Formula & Space group & System & Theory & Remark & ΔE$_{f}$ relative to the most stable C site (Si-rich limit set by E$_{f}$ = 0 for a native defect) [eV] \\
\hline
NbSi2 & P6222 & interstitial C & DFT (PBEsol) & not checked against measurements & 0.54 \\